Computed values

r2SCAN with HSE06's shift gives amorphous As23Te77 a theoretical Tauc gap energy E$_{T}$ of 0.756 eV and a refractive index at a wavelength of 1550 nm of 4.241.
r2SCAN with HSE06's shift predicts that amorphous germanium-arsenic-selenium (50 at.% Ge, 16 at.% As and 34 at.% Se) (remark: a learned potential made the glass; this method failed a lab check: Tauc gap, between like materials) has a theoretical Tauc gap energy E$_{T}$ of 0.532 eV.